Q: What does Boltzmann equation in PET-MAD, on a structure that the potential relaxed and DFT didn't give for rhombohedral LaMg2SbO6 in R3 (temperature: 300, grain: 20)?
A: The MLIP-BTE fraction of phonon thermal conductivity arising from intermode tunneling at 300 K is 6.80 %, the τ_4ph⁻¹/τ_tot⁻¹ for heat-carrying phonons at T = 300 K (machine-learned potential, Boltzmann equation) is 4.1 %, the Λ50 at 300 K (phonon BTE, MLIP) is 51.0 nm, the 300 K lattice thermal conductivity (LTC) along a from the Peierls–Boltzmann equation using a machine-learned potential is 4.81 W/m·K, the lattice thermal conductivity κb at 300 K from BTE calculations with an ML potential is 4.81 W/m·K and the lattice thermal conductivity κL in the c direction at 300 K from the phonon BTE with a machine learning interatomic potential is 3.92 W/m·K.

Task: estimate the Boltzmann equation in PET-MAD, on a structure that the potential relaxed and DFT didn't result for tetragonal BeB2CN4 in I-42m (temperature: 300).
Answer: MLIP-BTE fraction of phonon thermal conductivity arising from intermode tunneling at 300 K 0.08 %, τ_4ph⁻¹/τ_tot⁻¹ for heat-carrying phonons at T = 300 K (machine-learned potential, Boltzmann equation) 1.0 %, Λ50 at 300 K (phonon BTE, MLIP) 293.4 nm, 300 K lattice thermal conductivity (LTC) along a from the Peierls–Boltzmann equation using a machine-learned potential 566.63 W/m·K, lattice thermal conductivity κb at 300 K from BTE calculations with an ML potential 566.63 W/m·K and lattice thermal conductivity κL in the c direction at 300 K from the phonon BTE with a machine learning interatomic potential 524.62 W/m·K

Q: What does Boltzmann equation in PET-MAD, on a structure that the potential relaxed and DFT didn't give for orthorhombic CuPO3 in P212121 (temperature: 300)?
A: The MLIP-BTE fraction of phonon thermal conductivity arising from intermode tunneling at 300 K is 21.00 %, the τ_4ph⁻¹/τ_tot⁻¹ for heat-carrying phonons at T = 300 K (machine-learned potential, Boltzmann equation) is 21.0 %, the Λ50 at 300 K (phonon BTE, MLIP) is 2.6 nm, the 300 K lattice thermal conductivity (LTC) along a from the Peierls–Boltzmann equation using a machine-learned potential is 1.37 W/m·K, the lattice thermal conductivity κb at 300 K from BTE calculations with an ML potential is 1.11 W/m·K and the lattice thermal conductivity κL in the c direction at 300 K from the phonon BTE with a machine learning interatomic potential is 1.74 W/m·K.

Q: What does Boltzmann equation in PET-OMat, on a structure that the potential relaxed and DFT didn't give for tetragonal Ba4SrCo2N4 in P4/ncc (temperature: 300)?
A: The MLIP-BTE fraction of phonon thermal conductivity arising from intermode tunneling at 300 K is 27.30 %, the τ_4ph⁻¹/τ_tot⁻¹ for heat-carrying phonons at T = 300 K (machine-learned potential, Boltzmann equation) is 10.9 %, the Λ50 at 300 K (phonon BTE, MLIP) is 15.7 nm, the 300 K lattice thermal conductivity (LTC) along a from the Peierls–Boltzmann equation using a machine-learned potential is 1.00 W/m·K, the lattice thermal conductivity κb at 300 K from BTE calculations with an ML potential is 1.00 W/m·K and the lattice thermal conductivity κL in the c direction at 300 K from the phonon BTE with a machine learning interatomic potential is 1.09 W/m·K.

Task: estimate the Boltzmann equation in PET-MAD, on a structure that the potential relaxed and DFT didn't result for rhombohedral PbBi2Te4 in R-3m (temperature: 300).
Answer: MLIP-BTE fraction of phonon thermal conductivity arising from intermode tunneling at 300 K 15.82 %, τ_4ph⁻¹/τ_tot⁻¹ for heat-carrying phonons at T = 300 K (machine-learned potential, Boltzmann equation) 9.4 %, Λ50 at 300 K (phonon BTE, MLIP) 19.9 nm, 300 K lattice thermal conductivity (LTC) along a from the Peierls–Boltzmann equation using a machine-learned potential 1.37 W/m·K, lattice thermal conductivity κb at 300 K from BTE calculations with an ML potential 1.37 W/m·K and lattice thermal conductivity κL in the c direction at 300 K from the phonon BTE with a machine learning interatomic potential 0.46 W/m·K

Task: estimate the Boltzmann equation in PET-MAD, on a structure that the potential relaxed and DFT didn't result for tetragonal ZnBeTe2 in P-4m2 (temperature: 300).
Answer: MLIP-BTE fraction of phonon thermal conductivity arising from intermode tunneling at 300 K 0.00 %, τ_4ph⁻¹/τ_tot⁻¹ for heat-carrying phonons at T = 300 K (machine-learned potential, Boltzmann equation) 12.0 %, Λ50 at 300 K (phonon BTE, MLIP) 159.2 nm, 300 K lattice thermal conductivity (LTC) along a from the Peierls–Boltzmann equation using a machine-learned potential 23.62 W/m·K, lattice thermal conductivity κb at 300 K from BTE calculations with an ML potential 23.62 W/m·K and lattice thermal conductivity κL in the c direction at 300 K from the phonon BTE with a machine learning interatomic potential 20.88 W/m·K

Task: estimate the Boltzmann equation in PET-MAD, on a structure that the potential relaxed and DFT didn't result for tetragonal Pd2PtS3 in P42/mmc (temperature: 300).
Answer: MLIP-BTE fraction of phonon thermal conductivity arising from intermode tunneling at 300 K 0.51 %, τ_4ph⁻¹/τ_tot⁻¹ for heat-carrying phonons at T = 300 K (machine-learned potential, Boltzmann equation) 6.3 %, Λ50 at 300 K (phonon BTE, MLIP) 134.0 nm, 300 K lattice thermal conductivity (LTC) along a from the Peierls–Boltzmann equation using a machine-learned potential 38.64 W/m·K, lattice thermal conductivity κb at 300 K from BTE calculations with an ML potential 38.64 W/m·K and lattice thermal conductivity κL in the c direction at 300 K from the phonon BTE with a machine learning interatomic potential 18.06 W/m·K

Q: What does Boltzmann equation in PET-MAD, on a structure that the potential relaxed and DFT didn't give for rhombohedral La4Sn3GeO14 in R-3m (temperature: 300)?
A: The MLIP-BTE fraction of phonon thermal conductivity arising from intermode tunneling at 300 K is 11.00 %, the τ_4ph⁻¹/τ_tot⁻¹ for heat-carrying phonons at T = 300 K (machine-learned potential, Boltzmann equation) is 10.0 %, the Λ50 at 300 K (phonon BTE, MLIP) is 32.2 nm, the 300 K lattice thermal conductivity (LTC) along a from the Peierls–Boltzmann equation using a machine-learned potential is 3.96 W/m·K, the lattice thermal conductivity κb at 300 K from BTE calculations with an ML potential is 3.96 W/m·K and the lattice thermal conductivity κL in the c direction at 300 K from the phonon BTE with a machine learning interatomic potential is 5.49 W/m·K.

Task: estimate the Boltzmann equation in PET-MAD, on a structure that the potential relaxed and DFT didn't result for cubic ZnS (temperature: 300).
Answer: MLIP-BTE fraction of phonon thermal conductivity arising from intermode tunneling at 300 K 1.21 %, τ_4ph⁻¹/τ_tot⁻¹ for heat-carrying phonons at T = 300 K (machine-learned potential, Boltzmann equation) 24.1 %, Λ50 at 300 K (phonon BTE, MLIP) 399.0 nm, 300 K lattice thermal conductivity (LTC) along a from the Peierls–Boltzmann equation using a machine-learned potential 43.85 W/m·K, lattice thermal conductivity κb at 300 K from BTE calculations with an ML potential 43.85 W/m·K and lattice thermal conductivity κL in the c direction at 300 K from the phonon BTE with a machine learning interatomic potential 43.85 W/m·K
When it is measured, the thermal conductivity is 0.27 W/(cm K) (cubic, 300 K) and the thermal conductivity is 27 W/(m K) (cubic, single crystal, undoped).

Task: estimate the Boltzmann equation in PET-MAD, on a structure that the potential relaxed and DFT didn't result for Pb2P2O7 in P-1 (temperature: 300).
Answer: MLIP-BTE fraction of phonon thermal conductivity arising from intermode tunneling at 300 K 49.12 %, τ_4ph⁻¹/τ_tot⁻¹ for heat-carrying phonons at T = 300 K (machine-learned potential, Boltzmann equation) 13.9 %, Λ50 at 300 K (phonon BTE, MLIP) 7.0 nm, 300 K lattice thermal conductivity (LTC) along a from the Peierls–Boltzmann equation using a machine-learned potential 0.80 W/m·K, lattice thermal conductivity κb at 300 K from BTE calculations with an ML potential 0.82 W/m·K and lattice thermal conductivity κL in the c direction at 300 K from the phonon BTE with a machine learning interatomic potential 0.78 W/m·K

Task: estimate the Boltzmann equation in PET-MAD, on a structure that the potential relaxed and DFT didn't result for Ca2HgAs2 in Cmc21 (temperature: 300).
Answer: MLIP-BTE fraction of phonon thermal conductivity arising from intermode tunneling at 300 K 18.80 %, τ_4ph⁻¹/τ_tot⁻¹ for heat-carrying phonons at T = 300 K (machine-learned potential, Boltzmann equation) 10.6 %, Λ50 at 300 K (phonon BTE, MLIP) 16.6 nm, 300 K lattice thermal conductivity (LTC) along a from the Peierls–Boltzmann equation using a machine-learned potential 1.21 W/m·K, lattice thermal conductivity κb at 300 K from BTE calculations with an ML potential 0.72 W/m·K and lattice thermal conductivity κL in the c direction at 300 K from the phonon BTE with a machine learning interatomic potential 0.92 W/m·K

Q: What does Boltzmann equation in PET-MAD, on a structure that the potential relaxed and DFT didn't give for CdS in F-43m (temperature: 300)?
A: The MLIP-BTE fraction of phonon thermal conductivity arising from intermode tunneling at 300 K is 1.32 %, the τ_4ph⁻¹/τ_tot⁻¹ for heat-carrying phonons at T = 300 K (machine-learned potential, Boltzmann equation) is 41.9 %, the Λ50 at 300 K (phonon BTE, MLIP) is 162.3 nm, the 300 K lattice thermal conductivity (LTC) along a from the Peierls–Boltzmann equation using a machine-learned potential is 14.02 W/m·K, the lattice thermal conductivity κb at 300 K from BTE calculations with an ML potential is 14.02 W/m·K and the lattice thermal conductivity κL in the c direction at 300 K from the phonon BTE with a machine learning interatomic potential is 14.02 W/m·K.
Experiment gives CdS (greenockite, P63mc) a thermal conductivity of 14 W/(m K) (in the basal plane). Experiment gives CdS (wurtzite, P63mc) a thermal conductivity of 0.2 W/(cm K) (along c).